DFT results

theta-Al₂O₃, (Mg(Al) + V(O)) complex, minimum-energy configuration at every charge state by HSE06 hybrid DFT (remark: not checked against measurements) => change in charged-state formation energy at EF = VBM, q = -1, hydrostatic ΔV/V = -1.5% 46 meV, change in charged-state formation energy at EF = VBM, q = -1, hydrostatic ΔV/V = +1.5% -53 meV, change in defect formation energy at -2% biaxial strain in the (001) plane for charge state -1, with the Fermi level at the VBM 41 meV, change in defect formation energy at +2% biaxial strain in the (001) plane for charge state -1, with the Fermi level at the VBM -90 meV, strain-induced shift in formation energy for charge state q = -1 with EF at the valence band maximum, uniaxial stress along [100], ε = -1% 23 meV, strain-induced shift in formation energy for charge state q = -1 with EF at the valence band maximum, uniaxial stress along [100], ε = +1% -26 meV